Task: estimate the r²SCAN+rVV10 result for β-Ti3Au [Pm-3n, cubic].
Answer: energy of formation -0.39 eV per atom

Task: estimate the r²SCAN result for the (011) facet of Ca2InN [Cmcm, orthorhombic].
Answer: surface energy 0.75 J/m²

Task: estimate the LDA result for the (100) surface of BaCuSn2 [Cmcm].
Answer: surface energy 0.81 J/m²

Q: What does r²SCAN+rVV10 give for the (112) facet of AgMgGaSe3 [Cm, monoclinic]?
A: The surface energy is 0.51 J/m².